Computed values

At the HSE06 on r2SCAN geometries level, a Ga atom (bonded to 4 O; 3.46 Å from the defect) at an O vacancy (charge 0; the missing O was bonded to 4 Ga; nearest metals Ga at 1.2 Å, Ga at 1.7 Å, Ga at 2.2 Å, Ga at 2.5 Å and Ga at 3.5 Å) in a-Ga2O3 (remark: such values missed their lab check; a learned potential made the glass; the sign means little, as η is near 1) shows a quadrupole coupling C_Q of ⁷¹Ga of -8.6 MHz.

According to r2SCAN ΔSCF on r2SCAN+rVV10 geometries, a Br atom (in AlBr; bonded to Al) of the adsorbed product of the step O-H* + O-AlBr2* → (O)2AlBr* + HBr (earlier: AlBr3 monomer binds at O-H and loses Br as HBr) on amorphous SiO2 with 4.1 OH groups/nm² (coverage = 0.69/nm2) (remark: its lab check passed, but had no case like this; one small patch, and a learned potential made the glass; the surface is metastable, as it has a lower form; the product may have lower forms) has a core-level Br 3d5/2 binding energy (from the vacuum level of the adsorbate-free surface, calibrated to one measured line) of 75.12 eV.

According to hybrid DFT (HSE06), O vacancy near the amorphous HfO2/amorphous In2O3 interface (site with 3 Hf and 1 In neighbors in amorphous HfO2, 1.0 Å away from interface 1) (remark: one site in one model; one charge is only metastable; not converged with the cell's size; this method missed its lab check) has a transition level above valence band of amorphous In2O3 (+1/0) of 2.88 eV, a transition level below conduction band of amorphous In2O3 (+1/0) of -0.85 eV, a transition level above valence band of amorphous HfO2 (+1/0) of 3.17 eV and a transition level below conduction band of amorphous HfO2 (+1/0) of 2.38 eV.

At the G0W0@ωB97X-D3(BJ)//ωB97X-D3(BJ) level, gaseous c-C4H3F5 (name: 1,1,2,2,3-pentafluorocyclobutane) (remark: not checked against measurements) shows a binding energy of occupied level 14 (counted from the highest, with levels of like energy grouped) of 20.2 eV, a binding energy of occupied level 15 (counted from the highest, with levels of like energy grouped) of 20.4 eV, a binding energy of occupied level 16 (counted from the highest, with levels of like energy grouped) of 21.4 eV, a binding energy of occupied level 17 (counted from the highest, with levels of like energy grouped) of 23.4 eV, a binding energy of occupied level 18 (counted from the highest, with levels of like energy grouped) of 23.6 eV and a binding energy of occupied level 19 (counted from the highest, with levels of like energy grouped) of 28.3 eV.

According to LAK on r2SCAN geometries, a Zn atom (bonded to 4 O; 3.82 Å from the defect) at interstitial H (charge -1; as a hydroxyl; nearest metals Zn at 2.5 Å, Zn at 2.7 Å, Zn at 2.8 Å, Zn at 2.8 Å and Ga at 3.0 Å) in amorphous mixed oxide of indium, gallium and zinc in the atomic proportions 1:1:4 (remark: such values missed their lab check; a learned potential made the glass; metals trap two of the electrons, and in HSE06 such forms are almost never as stable as charge +1) has a quadrupole coupling C_Q of ⁶⁷Zn of 16.5 MHz.

According to DFT (r2SCAN), the recoil ejection of N from the surface of bare TiN(111), ending in Ti (outward normal impulse on the nitrogen atom, bound to the surface via 6 titanium neighbors and recessed 1.14 Å from the highest atom, 0.93 nm² simulation cell at 0 K) has a mean length of its N-Ti bonds to the surface (before the kick) of 2.09 Å, a Bader charge of the kicked N (before the kick) of -1.87 e and a mean Bader charge of the Ti bonded to it (before the kick) of 1.38 e.

At the PBEsol at r2SCAN's lattice level, hafnium-site lithium (LiHf) in monoclinic hafnium(IV) oxide (P21/c) (defect charge -3, C1 point symmetry) shows a bond length Li-O (the shortest at the defect) of 1.934 Å.

At the r2SCAN on r2SCAN+rVV10 geometries level, a C atom (bonded to H, 2 C and Hf; one of 8 alike) of intact adsorbed Hf(MeCp)2Me(OMe) on 0.25 ML O(hcp)/Ru(0001)-(2×2) (coverage = 0.57/nm2) (remark: at best metastable, as a reacted form is lower) shows a Bader charge of C (ground state) of -0.13 e, a Bader charge of C (with the core hole, counting its charge) of -1.29 e, an adsorbate's gain of Bader electrons with the core hole (which overstates the charge transfer) of 0.47 and a range of the initial-state C 1s shifts over the like atoms (highest less lowest) of 0.29 eV.

According to r2SCAN+rVV10, a superlattice built from repeated rutile TiO2/ZrO2 (100) bilayers (alternating 7 and 1 cation layers, zero stress, space group P2, axes of the ideal rutile cell) (remark: not checked against measurements; the rutile cell can't hold a distortion that may lower it; functionals disagree on whether it's polar; the cell is polar, so this may be a frozen ferroelectric's response; undoped rutile TiO2 comes out much too soft) has an ionic polarization from formal charges of 3.6 μC/cm².

According to DFT (LDA), a bilayer of GaSe-type GaInS2 (S-In-Ga-S from the bottom) on SnSe2 sliding from AbC AbbA to AbC BccB stacking (sites lettered from the bottom, anions in capitals, strained to a common lattice) (remark: not checked against measurements) has a lattice constant of 3.712 Å, a change in the electrostatic potential step (vacuum above minus below) of 8.9 mV, a switchable 2D polarization (half the magnitude of the change in the vertical dipole per area) of 0.040 pC/m, a sliding barrier (out of AbC AbbA stacking) of 19.82 meV per unit cell, a sliding barrier per area (out of AbC AbbA stacking) of 1.661 meV/Å² and a sliding barrier (out of AbC BccB stacking) of 14.26 meV per unit cell.

At the RPBE//r2SCAN+rVV10 level, the reaction PH3(g) → PH2* + H* (dissociative adsorption; PH2 goes to the Al atom and H to the N atom) at two top atoms that face each other across a trough (bare Al and bare N) on AlN(10-10) (clean surface) (1.23 nm² surface cell) (remark: not checked against measurements) shows an adsorption energy before reaction (negative if bound) of -0.59 eV and a reaction energy (from the separated reactants to the product) of -1.31 eV.

According to HSE06 on r2SCAN geometries, an O atom (bonded to 2 In and 1 Zn; 3.52 Å from the defect) at an O vacancy holding one H (charge -1; as H on metal; the missing O was bonded to 2 In and 2 Zn; nearest metals Zn at 1.8 Å, Zn at 1.9 Å, In at 2.1 Å, In at 2.6 Å and Zn at 3.7 Å) in amorphous mixed oxide of indium, gallium and zinc in the atomic proportions 3:1:1 (remark: such values missed their lab check; a learned potential made the glass; it may ionize in a larger cell; metals trap two of the electrons, and in HSE06 such forms are almost never as stable as charge +1) has a quadrupole coupling C_Q of ¹⁷O of 4.83 MHz.

At the r2SCAN+rVV10 level, the reaction O-H* + TiBr4 → O-TiBr3* + HBr (first ligand exchange) on hydroxylated TiO2 (anatase) (001), 4.7 terminal OH/nm^2 (surface cell area 1.28 nm²) (remark: this method missed its lab check on barriers; a lower path may exist) shows a transition-state energy (relative to the separated reactants) of -0.12 eV and a reverse barrier (from an intermediate) of 0.30 eV.

At the HSE06 at r2SCAN's lattice level, a complex of gallium-site germanium and nitrogen-site fluorine (GeGa–FN) in gallium mononitride (GaN) (charge +1, Cs symmetry, atom: the defect's F, with 3 Ga as neighbours) shows a single-atom (Einstein) wavenumber (stiffest axis, with all other atoms held) of 325 cm-1.

At the r2SCAN+rVV10 level, one H2O molecule in Hf2Si2O5N2 (amorphous) (static geometry at the minimum-energy site of one simulation cell, centre 2.17 Å from the closest atom of the guest-free glass, closest contact H···O = 1.76 Å) (remark: a learned potential made the glass; for the intact gas, which may also react with the glass) shows a harmonic wavenumber of the guest with the glass held still (highest mode) of 3360 cm-1, a harmonic wavenumber of the guest with the glass held still (2nd highest mode) of 3320 cm-1, a harmonic wavenumber of the guest with the glass held still (3rd highest mode) of 1620 cm-1, a harmonic wavenumber of the guest with the glass held still (4th highest mode) of 850 cm-1, a harmonic wavenumber of the guest with the glass held still (5th highest mode) of 750 cm-1 and a harmonic wavenumber of the guest with the glass held still (6th highest mode) of 660 cm-1.

At the LAK on r2SCAN geometries level, an In atom (bonded to 6 O at 2.05 to 2.55 Å) in amorphous In-Ga oxide (In:Ga = 1:5) (defect-free, quenched sample 3) (remark: such values missed their lab check, which had only other elements; a learned potential made the glass) shows a quadrupole coupling C_Q of ¹¹⁵In of 250 MHz.

According to r2SCAN+rVV10, the band of the twist of CH2 bonded to C and Ir (mixed with the rock of CH3 bonded to C; one mode per cell) at the reacting site after the step ZnEt* → Zn* + Et* (earlier: ZnEt2 dissociates at its bond to Et) on bare Ir(111) (1.0 nm² cell) (remark: not checked against measurements; noisy force constants; the product may have lower forms) has an infrared intensity (per cell, field normal to the surface) of 0.1 km/mol.

According to DFT (r2SCAN), an O atom (bonded to 3 In and 1 Ga; 2.90 Å from the defect) at interstitial H (charge +1; as a hydroxyl; nearest metals Ga at 2.5 Å, In at 2.6 Å, Ga at 2.6 Å, In at 2.7 Å and In at 2.8 Å) in amorphous mixed oxide of indium, gallium and zinc in the atomic proportions 3:2:1 (remark: not checked against measurements; a learned potential made the glass; without the cell's charged background, about 0.2 eV higher per unit of positive charge; with the core hole its sign may differ) has an initial-state O 1s binding-energy shift (relative to its element's mean in the defect-free film) of 0.49 eV and an initial-state O 1s binding-energy shift (relative to the same atom without the defect) of -0.19 eV.

At the r2SCAN+rVV10 level, Sc on Hf's site in free-standing monolayer 1T-HfS2 (remark: depends on the cell's size; not checked against measurements) shows a formation energy when neutral (from hcp Sc and hcp Hf) of 0.70 eV.

At the r2SCAN ΔSCF level, a metal with a share of the trapped electrons at an O vacancy holding one H (charge -1; with two electrons trapped on metals) in amorphous Ga-Zn oxide (Ga:Zn = 1:2) (remark: not checked against measurements; a learned potential made the glass; without the cell's charged background, about 0.2 eV higher per unit of positive charge; some sites may ionize in a larger cell; some sites include a lasting rearrangement of the glass; most sites are probably less stable than at charge +1) shows a core-level Ga 2p binding-energy shift (relative to its element's mean in the defect-free film, mean over 18 sites where that is Ga) of -0.55 eV, a core-level Ga 2p binding-energy shift (relative to its element's mean in the defect-free film, lowest of 18 sites where that is Ga) of -1.09 eV, a core-level Ga 2p binding-energy shift (relative to its element's mean in the defect-free film, highest of 18 sites where that is Ga) of 0.10 eV, a core-level Zn 2p binding-energy shift (relative to its element's mean in the defect-free film, mean over 25 sites where that is Zn) of -0.09 eV, a core-level Zn 2p binding-energy shift (relative to its element's mean in the defect-free film, lowest of 25 sites where that is Zn) of -0.61 eV and a core-level Zn 2p binding-energy shift (relative to its element's mean in the defect-free film, highest of 25 sites where that is Zn) of 0.53 eV.

At the hybrid DFT (HSE06) level, a complex of the oxygen self-interstitial and a hydrogen interstitial defect (O_i–H_i) in bixbyite yttrium sesquioxide (charge 0, spin 1/2, about C1 symmetry, nucleus: O with 1 O at 2.23 Å and 4 Y at 2.25 to 2.35 Å, 2.23 Å from the atom with the most spin) (remark: this charge is never the stable one) shows an isotropic ¹⁷O hyperfine coupling a of -66.7 MHz, an axial ¹⁷O hyperfine coupling b (A∥ = a + 2b) of -53.0 MHz, a quadrupole coupling eQVzz/h of ¹⁷O of -5.05 MHz, a field-gradient asymmetry η of 0.28, a net spin on the atom (in its Voronoi cell) of 0.327 electrons and a net s spin on the atom (in its PAW sphere) of 0.010 electrons.

According to DFT (r2SCAN), a Si dangling bond (backed by three C) near the interface of Al2O3 on 4H-SiC(0001) (0.8 Å into the 4H-SiC from interface 1, the Si face, (0001), of 4H-SiC against Al2O3, total charge 0, reaction: Si-H → H in one of that atom's back bonds) (remark: one path at one site in one model; only H's modes are counted; the same calculation in HSE06 missed its lab check) has a zero-point correction to the forward barrier (with hydrogen) of -0.058 eV, a zero-point correction to the forward barrier (with deuterium) of -0.041 eV, a zero-point correction to the reverse barrier (with hydrogen) of -0.086 eV, a zero-point correction to the reverse barrier (with deuterium) of -0.061 eV, a zero-point correction to the reaction energy (with hydrogen) of 0.028 eV and a zero-point correction to the reaction energy (with deuterium) of 0.020 eV.

According to hybrid DFT (HSE06), Pt on Zr's site in monoclinic ZrO2 (P21/c) (charge +1, spin 1/2, about C1 symmetry, nucleus: O with 1 Pt at 1.93 Å and 2 Zr at 2.34 to 2.38 Å, with the most spin) has a principal ¹⁷O hyperfine value (smallest in size) of 45.5 MHz, a principal ¹⁷O hyperfine value (middle in size) of 49.8 MHz, a principal ¹⁷O hyperfine value (largest in size) of -244 MHz and a core-polarization part of the isotropic ¹⁷O hyperfine coupling of 84.7 MHz.

At the r2SCAN with semicore states level, an In atom (bonded to 6 O at 2.13 to 2.41 Å) in amorphous indium-zinc oxide (5:1 In:Zn) (melt-quench model no. 5, without defects) (remark: such values missed their lab check, which had only other elements; a learned potential made the glass) shows a quadrupole coupling C_Q of ¹¹⁵In of -185 MHz.

According to LAK on r2SCAN geometries, a Zn atom (bonded to 5 O; 3.98 Å from the defect) at an O vacancy holding one H (charge +1; as H on metal; the missing O was bonded to 1 Ga and 3 Zn; nearest metals Zn at 1.9 Å, Zn at 1.9 Å, Ga at 2.0 Å, Zn at 2.4 Å and Zn at 3.7 Å) in amorphous gallium-zinc oxide (1:1 Ga:Zn) (remark: such values missed their lab check; a learned potential made the glass; the sign means little, as η is near 1) has a quadrupole coupling C_Q of ⁶⁷Zn of -23.7 MHz.

At the hybrid DFT (HSE06) level, a Si vacancy near the HfSiO4/Si(001) interface (interface 1: upper (001) face of Si next to HfSiO4, distance into Si: 3.1 Å, site coordination: 4 Si) (remark: one site in one model; shallow levels aren't counted; includes a wider rearrangement of the stack; the defect moves or rebonds away from this site) shows a stable charge across the gap of Si of 0.00 e.

At the binary-encounter-Bethe (BEB) theory on Hartree-Fock orbitals with an ωB97M-V threshold level, gaseous TiCl(NMe2)2 (name: chlorobis(dimethylamido)titanium) (remark: not checked against measurements) shows a total electron-impact ionization cross section at 8 eV of 0.0967 Å² and a total electron-impact ionization cross section at 10 eV of 0.362 Å².

At the B3LYP-D4/C-PCM level, the third transition state for Si–N bond cleavage in SiF3-N(CH3)2 (SiCN cluster model) by HF in water (3 further explicit waters, etchant at 1 mol/L, associative path; at this point: Si-O forms) shows a Si-N distance (bond to the leaving group) of 1.938 Å, a magnitude of the imaginary frequency of 91 cm-1, a Si-O distance (forming bond) of 2.923 Å and an angle between the forming bond and the bond to the leaving group of 71 degrees.

According to optB88-vdW on rev-vdW-DF2 geometries, an ordered monolayer of the amine C10H6F17N (R-NH2 → RNH2*, R = 1H,1H,2H,2H-perfluorodecyl) on clean Co(0001) (molecules packed at 2.72 per nm², 1 to a cell) (remark: not checked against measurements) has a reaction energy per molecule (from the uncoated surface and the gas, negative if favourable) of -2.07 eV.

According to ωB97M-V/C-PCM//B3LYP-D4, the aqueous cleavage of the Si-O bond of SiF3-OTi(OH)3 (a cluster model of a silicate of Ti) by OH⁻ (3 further explicit waters, etchant at 1 mol/L, associative path) (remark: this method missed its lab check; in ωB97M-V/SMD it lies below a neighboring minimum, so is no barrier from that side; includes the metal's uptake of water; the metal may hold too few waters; forms with a further bridge, which can be much lower, were left out) has a Gibbs energy of the third transition state relative to the separated reactants (H transfer, 25 °C) of -52.9 kJ/mol.

According to a mean-field microkinetic model on RPBE//rev-vdW-DF2 (worse than guessing on published processes), thermal ALD of CuAl2 on Al/Cu-terminated θ-CuAl2(101) from Cu(hfac)2, then Al(C2H5)3 (doses: 10 Pa for 2 s then 100 Pa for 10 s, with 5 s purges, hfac: hexafluoroacetylacetonate) (remark: this model missed its lab check; the precursor already loosens a ligand as it lands; the model has no sink for the precursor's carbon, so any that stays limits growth; saturation is unsure, as dense layers rebuild the surface; no growth of CuAl2, with solid AlF3 favoured; that may be false, as this functional puts deposition too far uphill) has a net Al growth per cycle (100 °C) of 0.00 atoms/nm² and a net Cu growth per cycle (100 °C) of 0.00 atoms/nm².

According to rev-vdW-DF2, the band of the antisymmetric C-H stretch of CH3 bonded to Al (4 modes per cell) at the reacting site before the step AlMe2* → AlMe* + Me* (earlier: AlMe3 monomer dissociates at its bond to Me) on a-InGaZnO4, bare surface (1.2 nm² supercell) (remark: such values missed their lab check in r2SCAN+rVV10; one small patch, and a learned potential made the glass) has a harmonic wavenumber (intensity-weighted mean) of 2978 cm-1.